First-principles data

When CaPt3As in P4/nmm is calculated with r²SCAN, the E_f is -0.80 eV/atom. When Mn4Pd5Ag in No. 47 is calculated with r²SCAN, the worst-axis resistivity scaling figure of merit ρ0 × λ is 45.1 ×10⁻¹⁶ Ω m². We ran r²SCAN+rVV10 on NdSb in No. 123 and found that its reflectance (λ = 450 nm) is 50 %, its reflectance (λ = 550 nm) is 48 %, its reflectance (λ = 633 nm) is 48 % and its reflectance (λ = 650 nm) is 49 %. When Hf2RuAl3 in No. 194 is calculated with r²SCAN, the Hf magnetic moment is 0.13 Bohr magnetons. When ordered Pd2Sn0.5Ge0.5 in No. 62 is calculated with r²SCAN, the Ge 4s electron count per atom (filled states) is 1.4, the DOS-weighted average of E − EF over occupied Ge 4s states is -9.49 eV, the Ge 4p electron count per atom (filled states) is 2.7 and the DOS-weighted average of E − EF over occupied Ge 4p states is -4.34 eV. When ordered Y3SiSe0.5S1.5 in No. 12 is calculated with r²SCAN, the modulus of rigidity (G) is 54.3 GPa, the Young's modulus is 133 GPa, the Poisson's ratio ν is 0.23, the calculated density is 4.58 g cm⁻³, the bulk modulus under hydrostatic loading is 81.1 GPa and the universal anisotropy is 0.56. When YPd4Ge2 in No. 136 is calculated with r²SCAN, the colour parameter L* is 79, the a* value is 2, the yellowness (b*) is 3 and the chroma in the CIE L*a*b* colour space is 3. We ran r²SCAN on YbAgGe in P-62m and found that its Ge 4s electron count per atom (filled states) is 1.3, its DOS-weighted average of E − EF over occupied Ge 4s states is -8.39 eV, its Ge 4p electron count per atom (filled states) is 3.1 and its DOS-weighted average of E − EF over occupied Ge 4p states is -2.16 eV.